Computed values

We ran MACE-MPA-0 (machine-learned potential) on trigonal HgCd2Mg2Se5 (space group P3m1) (biaxial ε∥ = +1.5%, (11-20) plane) and found that its strain-induced change in total energy is 2.542 meV per atom and its ⟨σ∥⟩ (tension positive) is 0.940 GPa. When monoclinic NbTaAl2O8 (space group Cm) (biaxial ε∥ = -1.2%, (010) plane) is calculated with SevenNet-l3i5 (machine-learned potential), the strain-induced change in total energy is 3.827 meV per atom and the ⟨σ∥⟩ (tension positive) is -4.283 GPa. We ran rev-vdW-DF2 on trigonal PtSn3Se8 (space group P-3m1) (biaxial ε∥ = +1.6%, (0001) plane) and found that its strain-induced change in total energy is 4.323 meV per atom and its ⟨σ∥⟩ (tension positive) is 1.722 GPa. We ran PET-OMat-S (machine-learned potential) on orthorhombic TiMnSrSe4 (space group Imma) ((001) in-plane biaxial strain of +3%, no out-of-plane cell relaxation) and found that its strain-induced change in total energy is 13.72 meV per atom and its ⟨σ∥⟩ (tension positive) is 2.623 GPa. When monoclinic LuY3La2O9 (space group Cm) (biaxial ε∥ = -1%, (100) plane) is calculated with SevenNet-0 (machine-learned potential), the strain-induced change in total energy is 2.104 meV per atom and the ⟨σ∥⟩ (tension positive) is -2.304 GPa. When orthorhombic NbKO3 (biaxial ε∥ = -1.5%, (100) plane) is calculated with r²SCAN (remark: doubtful: it includes the strain energy of another functional's geometry), the strain-induced change in total energy is 9.460 meV per atom. When monoclinic SiGe (space group P21/m) (biaxial ε∥ = +1%, (001) plane) is calculated with GFN1-xTB (tight binding), the strain-induced change in total energy is 2.120 meV per atom and the ⟨σ∥⟩ (tension positive) is 1.459 GPa. When cubic Ag7Li (space group Fm-3m) (under +4.5% shear between [001] and [110]) is calculated with MACE-MPA-0 (machine-learned potential), the strain-induced change in total energy is 4.500 meV per atom and the shear stress τ is 1.803 GPa. We ran GGA-PBE on trigonal Ga2InPAs2 (space group P3m1) (uniaxial strain ε = -1.2% along [1-100]) and found that its strain-induced change in total energy is 0.909 meV per atom and its uniaxial stress σ (positive in tension) is -1.039 GPa. When Al3GaS6 (space group R3) (+0.75% uniaxial strain along [0001]) is calculated with MACE-MPA-0 (machine-learned potential), the strain-induced change in total energy is 0.434 meV per atom and the uniaxial stress σ (positive in tension) is 1.040 GPa. We ran PET-OMAD-S (machine-learned potential) on tetragonal BiCuOTe (space group P4/nmm) (uniaxial strain ε = -3% along [001]) and found that its strain-induced change in total energy is 3.028 meV per atom and its uniaxial stress σ (positive in tension) is -1.635 GPa. When hexagonal InN (biaxial ε∥ = +1%, (11-20) plane) is calculated with GGA-PBEsol, the strain-induced change in total energy is 1.954 meV per atom and the ⟨σ∥⟩ (tension positive) is 2.182 GPa. We ran MACE-MPA-0 (machine-learned potential) on WC-type TaN (biaxial ε∥ = -2%, (0001) plane) and found that its strain-induced change in total energy is 22.21 meV per atom and its ⟨σ∥⟩ (tension positive) is -16.63 GPa. When orthorhombic ZnCd2Te3 (space group Imm2) (biaxial ε∥ = -3%, (010) plane) is calculated with PET-MAD-S 1.6 (machine-learned potential), the strain-induced change in total energy is 13.05 meV per atom and the ⟨σ∥⟩ (tension positive) is -2.097 GPa. When orthorhombic Al2Ba3Si2 (space group Immm) (biaxial ε∥ = -1%, (001) plane) is calculated with PET-OMAD-S (machine-learned potential), the strain-induced change in total energy is 1.493 meV per atom and the ⟨σ∥⟩ (tension positive) is -0.737 GPa. We ran rigid-ion Morse (force field) on GeSi2O6 (space group C222) (+2.25% biaxial strain in the (001) plane) and found that its strain-induced change in total energy is 6.014 meV per atom and its ⟨σ∥⟩ (tension positive) is 2.855 GPa. When hexagonal GeSiO4 (space group P63) (biaxial ε∥ = -2%, (0001) plane) is calculated with rigid-ion Morse (force field) (remark: doubtful), the strain-induced change in total energy is 6.206 meV per atom and the ⟨σ∥⟩ (tension positive) is -1.747 GPa. We ran MACE-MPA-0+D3(BJ) (machine-learned potential) on a nanosheet of Sn3HfS8 (ε_biax = +2% in plane) and found that its strain-induced change in total energy is 9.317 meV per atom and its average in-plane stress σ2D (+ tensile, − compressive) is 1.790 N/m. When double perovskite ZrLa2MgO6 (uniaxial [100] strain of +1.5%, laterally clamped) is calculated with MACE-MPA-0 (machine-learned potential), the strain-induced change in total energy is 2.349 meV per atom and the uniaxial stress σ (positive in tension) is 3.655 GPa. We ran GGA-PBEsol on orthorhombic BiCuSCl2 (space group Cmcm) (uniaxial strain ε = -1% along [010]) (remark: doubtful: it relaxed to a cell whose proportions differ from the given one's by over 8%) and found that its strain-induced change in total energy is 0.190 meV per atom and its uniaxial stress σ (positive in tension) is -0.295 GPa. When rhombohedral AlZnScO4 (space group R3m) (biaxial ε∥ = +2%, (0001) plane) is calculated with rigid-ion Morse (force field), the strain-induced change in total energy is 7.511 meV per atom and the ⟨σ∥⟩ (tension positive) is 5.455 GPa. We ran PET-MAD-S 1.6 (machine-learned potential) on K4Cl3Br (space group Pmmm) (+2.4% biaxial strain in the (010) plane) and found that its strain-induced change in total energy is 3.320 meV per atom and its ⟨σ∥⟩ (tension positive) is 0.754 GPa. When monoclinic Al6WZr (space group C2/m) ((001) in-plane biaxial strain of +2%, no out-of-plane cell relaxation) is calculated with SevenNet-l3i5 (machine-learned potential), the strain-induced change in total energy is 10.61 meV per atom and the ⟨σ∥⟩ (tension positive) is 4.990 GPa. When monoclinic NiHfGeSi (space group Pm) (biaxial ε∥ = -1.2%, (001) plane) is calculated with GGA-PBE (remark: doubtful), the strain-induced change in total energy is 2.399 meV per atom.